Calculated properties

| Crystal | Space group | Theory | Result | experimental value |
|---|---|---|---|---|
| Cs2HfBr4Cl2 | C2/m | r2SCAN+rVV10 | mean Bader basin volume (Cs) 37.1 Å³; mean Bader basin volume (Hf) 12.1 Å³; mean Bader basin volume (Br) 36.6 Å³; mean Bader basin volume (Cl) 31.8 Å³ | - |
| CuPCl | R-3m | HSE06 | calculated band gap 0.78 eV | - |
| Mg$_{2}$CdSb$_{2}$ | P3m1 | HSE06 | calculated least direct gap 1.24 eV; calculated band gap with spin-orbit coupling 0.00 eV | - |
| BaPd2F6 | I4/mmm | r2SCAN | electron mass (in the ab plane) 1.2 m_e | - |
| FrCuPaS$_{3}$ | Cmcm | r2SCAN+rVV10 shifted to the HSE06 gap | calculated onset above band gap 0.02 eV; onset of direct absorption at 10 per μm 4.13 eV; direct absorption at 589 nm 0.00 per μm; efficiency of an ideal solar cell 0.5 μm thick by direct absorption 15.6 % | - |
| Mg$_{2}$AgAu$_{5}$ | Pbam | r2SCAN | calculated band gap 0.00 eV | - |
| Hf$_{4}$Ti$_{3}$Nb | Pmm2 | r2SCAN | states at the Fermi level per eV per atom of its element (Hf 5d) 0.68; states at the Fermi level per eV per atom of its element (Ti 3d) 0.93; states at the Fermi level per eV per atom of its element (Nb 4d) 0.74 | - |
| K$_{2}$Zr$_{2}$O$_{5}$ | Pnna | r2SCAN | shear modulus 42.7 GPa; Young's modulus 110 GPa; Poisson ratio 0.29; density 4.10 g/cm³; hydrostatic bulk modulus 84.8 GPa; universal anisotropy index 0.41 | density 4.08 g/cm³ (β, single crystal, X-ray density) |